1. clean Ru(0001) surface, reaction Ru(EtCp)2 → C14H17Ru* + H* (by C-H scission; Ru(EtCp)2 = bis(ethylcyclopentadienyl)ruthenium) at a full inhibitor layer of 2,2,6,6-tetramethyl-3,5-heptanedione (enol) (bound by Hthd → C11H19O2* + ½ H2; 1.9 per nm²), less one molecule per cell,, 1.57 nm² periodic slab model: r2SCAN+rVV10 (remark: the inhibitors move aside, over an unknown barrier) length of the reacting C–H bond in the transition-state structure 1.46 angstrom, length of the reacting H–Ru bond in the transition-state structure 1.64 angstrom, length of the reacting C–Ru bond in the transition-state structure 2.12 angstrom